Within ωB97M-V//PBE0-D3(BJ), the gas-phase reaction Sb(NEt2)3 + NH3 → Sb(NH2)(NEt2)2 + HNEt2 (remark: not checked against measurements; the barrier from the reactants' complex may be much higher) is found to have an enthalpy of activation at 298 K (one step, relative to separated reactants) of 77.6 kJ mol⁻¹, a one-step free-energy barrier at T = 298 K and p = 1 bar, measured from the isolated reactants of 128 kJ mol⁻¹, a one-step free-energy barrier at T = 500 K and p = 1 bar, measured from the isolated reactants of 161 kJ mol⁻¹ and a one-step free-energy barrier at T = 700 K and p = 1 bar, measured from the isolated reactants of 193 kJ mol⁻¹.
the gas-phase reaction InMe2(dmp) + NH3 → InMe(NH2)(dmp) + CH4 (dmp: 3-dimethylaminopropyl) was studied in r2SCAN-D4//PBE0-D3(BJ) (remark: not checked against measurements; the barrier from the reactants' complex may be much higher), where its enthalpy of activation at 298 K (one step, relative to separated reactants) equals 78.5 kJ mol⁻¹.
the reaction RuCl2(CO)3(g) + SiH4(g) → Ru(SiH3)Cl(CO)3(g) + HCl(g) was studied in PBE0-D3(BJ)//ωB97X-D3(BJ) (remark: not checked against measurements), where its enthalpy of activation at 298 K (singlet pathway, from separated reactants) equals -6.6 kJ mol⁻¹.
the gas-phase reaction MoOF4 + Si(OH)2(OSiH3)2 → Mo(OSi(OH)(OSiH3)2)(OH)F4 (second reactant: a molecular model of a geminal silanol; surface modeled: silica) was studied in PW6B95-D3(BJ)//ωB97X-D3(BJ) (remark: not checked against measurements), where its enthalpy of activation at 298 K (singlet pathway, from separated reactants) equals 81.0 kJ mol⁻¹.